Simulation summary

We ran PBE+D3(BJ) on Hf2Pt2SSe7 (P3m1) (biaxial ε∥ = -0.75%, (0001) plane) and found that its theoretical bandgap is 0.00 eV.